magnesium tantalum niobium nitride (Mg2TaNbN4) [P2/m] by r2SCAN => elastic constant (C46) 5.2 GPa
zinc manganese oxide (ZnMn3O7) [R-3] by r2SCAN+U => electrons per atom (filled shells, Zn 3d) 9.9, band centre from the valence band top (filled shells, Zn 3d) -4.42 eV, electrons per atom (filled shells, Mn 3d) 4.8, band centre from the valence band top (filled shells, Mn 3d) -3.91 eV, electrons per atom (filled shells, O 2p) 5.0, band centre from the valence band top (filled shells, O 2p) -2.99 eV